[DD-r²SCAN] monoclinic HfO2 in P21/c, interstitial Cu, net spin 1 μB at charge 0 and 0 μB at charge -1 (remark: one charge is never the lowest (negative U)): (0/−) defect level above the top of the valence band = 5.26 eV, (0/−) defect level below the bottom of the conduction band = 1.32 eV
[PBE0-D4//rev-vdW-DF2] gaseous Ta2Br10 in the saturated vapor over solid Ta2Br10, molecular crystal, SG C2/m, 3 f.u./primitive cell (remark: the same calculation in rev-vdW-DF2 missed its lab check on differences between like compounds; melting and decomposition are ignored): vapour-phase mole fraction at the temperature where the vapour pressure reaches 1 Torr = 1.2e-05
[PBEsol on rescaled r²SCAN geometries] Al₃Sc (scandium trialuminide) in Pm3̄m, B bound to the Al vacancy, B uptake from B₂H₆ with H₂ evolution, at a site bordered by 4 Al and 4 Sc, counting the cost of creating the vacancy by moving one Al to its elemental phase (remark: not checked against measurements): solution energy E_sol excluding zero-point energy = 2.35 eV, solution energy including r2SCAN zero-point energy = 1.96 eV
[scalar-relativistic PBE0] isolated neutral As–Sr diatomic system, lowest state found, impact parameter b = 0, vs. E_cm (remark: not checked against measurements): minimum approach distance at an energy of 1000 eV = 0.617 angstrom, minimum approach distance at an energy of 3000 eV = 0.4335 angstrom
[r²SCAN on HSE06 geometries] diamond cubic silicon in Fd3̄m, W_Si center, charge 0, spin 1, about Td symmetry, nucleus: W with 4 Si at 2.44 to 2.45 Å, part of the defect and with the most spin (remark: transition-metal guests' couplings missed their lab check; the orbital term is left out, and may be large; the isotropic part lacks core polarization; in a test radical the isotropic part was over 25% off the all-electron value): dipolar hyperfine constant T(¹⁸³W) (A∥ = A_iso + 2T) = 0.00 MHz
[DFT-r2SCAN] Si dangling bond (backed by three Si) with As in place of the Si near the interface of SiO2 on Si0.75Ge0.25(001) strained to Si, at a depth of 0.8 Å in the Si₀.₇₅Ge₀.₂₅ from interface 2 (remark: one site in one model; shallow levels aren't counted): charge state stable throughout the band gap of Si₀.₇₅Ge₀.₂₅ = 0.00 e
[B2GP-PLYP-D3(BJ)//ωB97X-D3(BJ)] gaseous HfCpH, name: (cyclopentadienyl)hydridohafnium (remark: not checked against measurements; a ground state's spin is unsure; a structure keeps a stray imaginary mode): vertical ionization potential = 6.48 eV, adiabatic ionization energy (AIE) = 6.14 eV
[ωB97M-V//r²SCAN+rVV10 with a CCSD(T) cluster correction] otherwise H-terminated Si(001)-(2×1), reaction SiH3* → SiH* + H2(g) (elimination from an adsorbed fragment; the group's H leaves with one of its own H atoms) at the two atoms of one dimer (Ge-SiH3 and Ge-H), in-plane supercell area 2.36 nm² (remark: not checked against measurements; other bonds change too): overall reaction energy, products separated = 2.06 eV, E_rxn, adsorbed final state, no desorption = 1.99 eV, energy needed to release the adsorbed product into the gas phase = 0.08 eV
[PBE0-D3(BJ)] the gas-phase reaction B(SiCl3)Cl2 → BCl2 + SiCl3 (remark: not checked against measurements): enthalpy of bond dissociation at 298 K = 348.2 kJ/mol, reaction entropy at 298 K and 1 bar = 164 J/(mol K)
[r²SCAN-D4//ωB97X-D3(BJ)] gas-phase dissociation HfCp2(OMe)2 → HfCp(OMe)2 + Cp (remark: not checked against measurements): bond cleavage energy at 0 K = 3.45 eV
[HSE06 on r²SCAN geometries] underdense amorphous InGaZnO₄ of density 5.53 g/cm³, O atom (bonded to 2 In and 1 Ga; 3.81 Å from the defect) at an O vacancy (charge 0; the missing O was bonded to 2 In and 1 Ga; nearest metals Ga at 1.8 Å, In at 1.8 Å, In at 2.7 Å, Ga at 2.9 Å and Zn at 3.3 Å) (remark: such values missed their lab check; a learned potential made the glass): ¹⁷O quadrupole coupling C_Q (eQV_zz/h) = 5.53 MHz
[transition-state theory on rev-vdW-DF2//r²SCAN+rVV10] clean TiN(100), reaction Ru(tmm)(CO)3 → Ru(tmm)(CO)2* + CO* (Ru(tmm)(CO)3 = tricarbonyl(trimethylenemethane)ruthenium) at a full inhibitor layer of trichloro(propyl)silane (bound by Si(nPr)Cl3 → SiC3H7Cl2* + Cl*; 1.7 per nm²), cell footprint 1.78 nm², gas pressure set to 10 Pa (remark: not checked against measurements; from a constrained structure, not a true saddle; with estimated vibrations): Arrhenius parameter E_a for the rate constant from the adsorbed state at 250 °C = 1.58 eV, log k (base 10, k in s⁻¹) for the surface reaction from the adsorbed state at 250 °C = -2.1, log10 of the reverse rate constant in s⁻¹ at 250 °C = 1.9, log10 of the site-normalized forward reaction rate in s⁻¹ at 250 °C, treating the reaction as irreversible = -8.6
[r²SCAN+rVV10] amorphous Si₃N₄ surface with 4.3 NH₂ nm⁻² and 4.3 NH nm⁻², reaction C5H9O2* + H2 → tBuCOOH + H* at a full inhibitor layer of pivalic acid (bound by tBuCOOH + NH2* → C5H9O2* + NH3; 3.4 per nm²), in-plane cell area 1.16 nm² (remark: one patch of a glass that a learned potential made; the slab has a lower form): Bader net atomic charge of the reacting Si at the saddle point = 3.13 e
[transition-state theory on PBEsol] isolated Co adatom at the B-type step (triangular microfacet) on Pt(111) (remark: the same calculation in r2SCAN+rVV10 missed its lab check on barriers): periphery-diffusion hopping rate per path along the foot of the step at 25 °C = 2.9e+07 s⁻¹, periphery-diffusion hopping rate per path along the foot of the step at 100 °C = 2.6e+08 s⁻¹, periphery-diffusion hopping rate per path along the foot of the step at 250 °C = 3.1e+09 s⁻¹, periphery-diffusion hopping rate per path along the foot of the step at 400 °C = 1.2e+10 s⁻¹
[rev-vdW-DF2] H(ads) on the Cu (100) facet, H at 1.7 at./nm², strongest binding site: lowest of three vibrational eigenfrequencies with only the H atom free to move = 463 cm⁻¹, H local vibrational mode (LVM) frequency, middle of three, host frozen = 473 cm⁻¹, highest of the three vibrational frequencies of H (host atoms fixed) = 667 cm⁻¹
[harmonic transition-state theory on optB88-vdW//rev-vdW-DF2] the reaction CH3C(CH2)CH2* → CH3C(CH)CH2* + H* on Al/Ir-terminated IrAl(110) (remark: the same calculation in rev-vdW-DF2 missed its lab check on barriers): decadic logarithm of the forward rate coefficient in s⁻¹ at 200 °C = 6.6, decadic logarithm of the forward rate coefficient in s⁻¹ at 300 °C = 7.8, decadic logarithm of the forward rate coefficient in s⁻¹ at 400 °C = 8.6, log10 of the site-normalized backward rate constant in s⁻¹ at unit coverages, 300 °C = 6.9
[transition-state theory on optB88-vdW//r²SCAN+rVV10 (no better than guessing on published processes)] bare Ru(0001) versus amorphous Si3N4 with 4.3 F and 4.3 NH per nm², initial uptake of tricarbonyl(trimethylenemethane)ruthenium after the inhibitor (dimethylamino)trimethylsilane (100 Pa; a full layer wherever it stays), precursor at 10 Pa (remark: r2SCAN+rVV10 missed its lab check on sticking probabilities; first steps on ideal surfaces, not a film's selectivity; one patch of a glass that a learned potential made; the slab has a lower form; this approach missed its lab check on selectivity; uptake on Ru(0001) is rough; uptake on fluorinated Si3N4 may be too low): log10 of the uptake rate on Ru(0001) over that on fluorinated Si3N4 (150 °C) = -1.5
[DFT-r2SCAN] amorphous indium-gallium oxide (1:5 In:Ga), Ga atom (bonded to 4 O; to 5 O without the defect; 2.22 Å from the defect) at an O vacancy holding two H (charge +2; as one H on metal and a hydroxyl; the missing O was bonded to 3 Ga; nearest metals Ga at 2.0 Å, Ga at 2.2 Å, Ga at 2.6 Å, Ga at 3.2 Å and Ga at 3.4 Å) (remark: not checked against measurements; a learned potential made the glass; without the cell's charged background, about 0.2 eV higher per unit of positive charge; with the core hole its sign may differ): initial-state contribution to the Ga 1s binding energy shift from the average over Ga atoms in the defect-free film = 0.49 eV, initial-state Ga 1s core-level binding energy shift relative to the same atom in the defect-free structure = 0.44 eV
[harmonic transition-state theory on r²SCAN+rVV10//rev-vdW-DF2] reaction Mo(OH)* → Mo* + OH* on Mo/Si-terminated tetragonal MoSi2(110) (remark: the same calculation in rev-vdW-DF2 missed its lab check on barriers): decadic logarithm of the forward rate coefficient in s⁻¹ at 200 °C = 2.7, decadic logarithm of the forward rate coefficient in s⁻¹ at 300 °C = 4.3, decadic logarithm of the forward rate coefficient in s⁻¹ at 400 °C = 5.4, log10 of the site-normalized backward rate constant in s⁻¹ at unit coverages, 300 °C = 11.5
[optB88-vdW//rev-vdW-DF2] Mo(110) with adsorbed Si(CH₃)₂(OH) (remark: the same calculation in rev-vdW-DF2 missed its lab check): formation energy (gas-phase reference states: CH₄, SiH₄, H₂O, H₂) = -1.90 eV
[DFT-r2SCAN] coincidence interface of Al3Sc(111) with N-terminated wurtzite AlN(000-1), domain-matched at 4:13 surface unit cells, 13.9° twist, AlN carrying strains of 3.2% and 3.2% (remark: this method missed its lab check; an idealized interface; a lower structure may exist; depends a little on the partner's thickness): work of adhesion = 3.15 J/m^2
[r²SCAN-D4/SMD//B3LYP-D4] aqueous cleavage of the Si-O bond of SiF3-OSO2OH (a cluster model of SiO2 in sulfuric acid) by HF with H3O⁺, 3 more waters included explicitly, 1 mol dm⁻³ etchant with its components already associated, proceeds associatively (remark: this method missed its lab check): Gibbs free energy of activation ΔG‡ at 25 °C for the greatest climb from the reactants or any previously reached minimum = 17.4 kJ/mol, lg(k/s⁻¹) per bond from Eyring theory at 25 °C and c(preassociated etchant) = 1 mol/L = 9.8
[rev-vdW-DF2] single-layer InSe covered by an antiparallel CdBr₂ monolayer in the AbbA BaC arrangement, anion positions in capital letters, lowest plane first, strained to remove the lattice mismatch (remark: not checked against measurements): dipole potential step (upper vacuum relative to lower vacuum) = 56.7 mV, interlayer shear mode (SM) frequency for rigid layers = 12.2 cm⁻¹, rigid-layer LBM frequency = 24.8 cm⁻¹
[r²SCAN+rVV10] α-cristobalite SiO₂(101) surface with 4.9 single silanol groups per nm², band of the O-H stretch of weakly hydrogen-bonded OH bonded to Si (the lower in wavenumber of 2 such; one mode per cell) at the reacting site after the step Hf-O-H* + ZrCl4 → Hf-O-ZrCl3* + HCl (earlier: HfCl4 binds at O-H and loses Cl as HCl, then H2O replaces the grafted group's Cl with OH, releasing HCl (three times)), 1.6 nm² per periodic cell (remark: the product may have lower forms): average interatomic distance in the bonds that stretch = 0.971 angstrom, Cartesian force constant of the bonded pair projected onto the bond axis = 45.1 eV/Å², H···Cl H-bond distance = 2.37 angstrom
[rev-vdW-DF2] bond scission of adsorbed CH₃CC that gives CH₂CC* and H* on ruthenium (101̄1) (remark: not checked against measurements): reaction energy relative to isolated adsorbed species, without coadsorbate interactions = -0.06 eV
[RPBE//rev-vdW-DF2] Ni(111) with adsorbed Ni(CO) (remark: the same calculation in rev-vdW-DF2 missed its lab check): formation energy ΔE_f with respect to solid nickel and gaseous CH₄, H₂O and H₂ = 2.44 eV
[a collision-limit estimate on ωB97M(2)//PBE0-D3(BJ)] gas-phase reaction Li(dmap) → Li + dmap, dmap: 1-dimethylamino-2-propoxo (remark: not checked against measurements): maximum possible log10 k∞ at 200 °C, k∞ in s⁻¹ = -28.6, maximum possible log10 k∞ at 300 °C, k∞ in s⁻¹ = -20.6, maximum possible log10 k∞ at 400 °C, k∞ in s⁻¹ = -15.0
[PBEsol ΔSCF on HSE06 geometries] nitrogen-containing SiO₂ on the (001) surface of silicon, Si atom (bonded to 4 O at 1.60 to 1.63 Å; bonded to the added O; 2.2 Å into the amorphous SiO2 from the interface) at an N dangling bond (backed by two Si) with O in place of the N (charge 0; 1.9 Å into the amorphous SiO2 from the interface) in a stack (remark: atoms' shifts narrowly missed their lab check; one small model of the interface; the frozen core made Si's shifts 12% too large in test molecules; includes this model's interface dipole): Si 2p CLS vs. the average BE inside defect-free Si = 3.58 eV, ΔE_init(Si 2p) relative to the mean binding energy inside the defect-free Si = 1.55 eV, total minus initial-state Si 2p binding energy shift, both relative to the interior average of the defect-free Si = 2.03 eV
[DFT-r2SCAN] amorphous multicomponent oxide with In, Ga and Zn cations in a mole ratio of 4:2:3, Zn atom (bonded to 4 O; 3.08 Å from the defect) at interstitial H (charge -1; as H on metal; nearest metals Zn at 1.8 Å, In at 1.9 Å, Zn at 3.0 Å, Zn at 3.1 Å and In at 3.2 Å) (remark: not checked against measurements; a learned potential made the glass; usually not the lowest form at this charge; without the cell's charged background, about 0.2 eV higher per unit of positive charge; with the core hole its sign may differ): initial-state contribution to the Zn 1s binding energy shift from the average over Zn atoms in the defect-free film = -0.32 eV, initial-state Zn 1s core-level binding energy shift relative to the same atom in the defect-free structure = -0.14 eV
[HISS + one-dimensional multiphonon theory with HSE06 coupling] wurtzite gallium nitride, Rhᵢ center, N↑ − N↓ equivalent to 1 μB at q = +2 and 2 μB at q = +1 (remark: from an extrapolated curve; such values missed their lab check badly, and real capture can be far faster): direct nonradiative multiphonon hole capture cross section at T = 300 K, initial charge state +1 = 5.4e-20 cm²
[PBE0-D3(BJ)/SMD//B3LYP-D4 with 12 explicit outer waters] reaction of [Mn(H₂O)₆]³⁺ with HO₂⁻ in water to give [Mn(HO₂)(H₂O)₅]²⁺ and H₂O, ligand, in any protonation state: peroxide (remark: the same calculation in ωB97M-V/SMD missed its lab check; the method's mean absolute error on like measurements is 2.2 log units; spin-contaminated): binding constant expressed as log10 K at 25 °C = 14.1
[r²SCAN on r²SCAN+rVV10 geometries] Al₃O₃N in the amorphous state, one H2 molecule, site of lowest insertion energy in one supercell, nearest atom of the unperturbed glass 2.54 Å from its center, tightest contact H–O 2.24 Å (remark: not checked against measurements; a learned potential made the glass; for the intact gas, which may also react with the glass): solution energy (relative to the free gas, negative if bound) = 0.16 eV